Computed values

1. CsTlAg2I4 in P4/mcc, tetragonal, element: Ag: r²SCAN+rVV10, harmonic one-dimensional root-mean-square displacement of silver at 298 K from dispersion-corrected r2SCAN 0.205 Å
2. Ag7CuI8 in F-43m, cubic, element: Ag: r²SCAN+rVV10, harmonic one-dimensional root-mean-square displacement of silver at 298 K from dispersion-corrected r2SCAN 0.287 Å